Calculated properties

Compound	Symmetry	Case	Theory	Remark	Mean atomic volume [Å³ per atom]
Hf3Ru2Cu	P4/mmm	-	PBEsol	-	17
Ta$_{5}$Si	Cmmm, no. 65	-	r²SCAN	-	17
ZrPdTe4	P-3m1	-	rSCAN	-	29
LaY$_{2}$NO$_{2}$	P$\bar{3}$m1, no. 164	-	MACE-MPA-0 (machine-learned potential)	-	15
ScRuZn2	I4/mmm	-	PBEsol	-	15
SrLuCuSe$_{3}$	Cmcm, no. 63	-	HSE03	-	24
Nb3W2Al	P4/mmm	-	WC	-	17
Cu$_{2}$NiSiO$_{4}$	P2/m, no. 10	+0.8% strain applied along the [001] axis	HSE06	-	10
CsRb2AuC4N4	Cc	-	vdW-DF-C09	doubtful: the cell isn't fully relaxed	22
Zr$_{2}$NbIr	Ama2, no. 40	-	r2SCAN+D3(BJ)-ATM	-	19
Zr2RhZn	Fm-3m	-	HSE06	-	18
Ag$_{3}$SF	R3, no. 146	-	SevenNet-0 (machine-learned potential)	-	20
Nb2AlC	R-3m	+3% biaxial strain in the (0001) plane	PBEsol	-	15
VIrRh	P6$_{3}$/mmc, no. 194	-	r²SCAN	-	14
InGaScAsS$_{3}$	Cm, no. 8	-	PET-MAD-S 1.6 (machine-learned potential)	-	26
RbTaSCl$_{4}$	C2, no. 5	-	PET-OMAD-S (machine-learned potential)	-	27